Simulation summary

formula  case  theory  remark  out-of-plane E-field in the film (negative if depolarizing) [MV/cm]
a shorted capacitor of polar (Pca21) Hf0.5Zr0.5O2 (001) between W(110) electrodes  8 cation planes thick, ordered alloy, bcc W strained to fit the film, abrupt single-domain model, polarization counted from cubic fluorite, with Y in place of all the outermost cations and 1/2 O removed for each outermost cation at its top interface, polarized away from the top interface  RPBE on r²SCAN+rVV10 geometries  not checked against measurements  -3.6
tetragonal (P4mm) BaTiO3(001) sandwiched between short-circuited Rh(001) electrodes  17 cation planes thick, ending in TiO2, fcc Rh strained to fit the film, abrupt single-domain model  TASK on r²SCAN+rVV10 geometries  not checked against measurements; carriers spilled into the film in r2SCAN+rVV10, so barriers and fields reflect a pinned band edge, not the interface  -2.4
short-circuited VN/o-ZrO2/VN heterostructure (polar Pca2_1 phase, V-terminated electrodes, all layers (111)-oriented)  6 cation planes thick, rock-salt VN strained to fit the film, abrupt single-domain model, polarization counted from cubic fluorite  PBEsol on r²SCAN+rVV10 geometries  not checked against measurements; the electrode is strained by up to 6.5%; an electrode reconstructed; the film became distorted at an interface  1.8
ferroelectric t-PbZr0.5Ti0.5O3(001) (space group P4mm) between O-terminated RuO2(101) electrodes in short circuit  11 cation planes thick, ending in PbO, ordered alloy, rutile RuO2 strained to fit the film, single domain  LDA on r²SCAN+rVV10 geometries  not checked against measurements; the electrode is strained by up to 5.5%; an interface reacted  -3.4
a shorted capacitor of wurtzite AlN (0001) between Ru(0001) electrodes  10 cation planes thick, hcp Ru strained to fit the film, abrupt single-domain model  RPBE on r²SCAN+rVV10 geometries  not checked against measurements; sensitive to the k-mesh  0.9
shorted metal-ferroelectric-metal structure of Pca2_1 HfO2(001) with Mo(110) as top and bottom electrodes  8 cation planes thick, bcc Mo strained to fit the film, abrupt single-domain model, polarization counted from cubic fluorite  RPBE on r²SCAN+rVV10 geometries  not checked against measurements  1.2
a shorted capacitor of tetragonal (P4mm) PbTiO3 (001) between Pt(001) electrodes  16 cation planes thick, ending in TiO2 below and PbO above, fcc Pt strained to fit the film, abrupt single-domain model, polarized away from the top interface  RPBE on r²SCAN+rVV10 geometries  not checked against measurements; a band edge is near the Fermi level in r2SCAN+rVV10, so carriers may spill into the film  -3.4
a shorted capacitor of polar (Pca21) Hf0.5Zr0.5O2 (111) between Ru(0001) electrodes  6 cation planes thick, ordered alloy, hcp Ru strained to fit the film, abrupt single-domain model, polarization counted from cubic fluorite, with Al in place of all the outermost cations and 1/2 O removed for each outermost cation at its top interface, polarized away from the top interface  TASK on r²SCAN+rVV10 geometries  not checked against measurements  0.3